HSE06 predicts that a •In≡P2O dangling bond with an added F, near the Al<sub>2</sub>O<sub>3</sub>/InP(001) interface with In termination (d = 0.4 Å into InP, measured from interface 1 (Al<sub>2</sub>O<sub>3</sub> on the upper, cation-terminated (001) face of InP)) (remark: one site in one model; includes a wider rearrangement of the stack; the site was built around H, so may be tight; a lower structure may be missing; the passivant also bonds to other atoms; not checked against measurements) has an energy gained by binding F, relative to interstitial F 9.1 Å into InP, for E<sub>F</sub> at the InP valence-band edge of 0.77 eV and a binding energy (positive if bound) relative to interstitial F 9.1 Å into the InP, Fermi level at mid-gap of InP of 1.46 eV.